(1 1 0) tetragonal BaAu2Si surface (I41/amd, tetragonal), 3.8 Å film
functional: DFT-PBEsol
ionization energy: 3.61 eV

tetragonal NaAlPo2 (I4/mcm, tetragonal)
functional: DFT-HSE06
remark: doubtful: it includes the strain energy of another functional's geometry
E_form: -0.61 eV atom⁻¹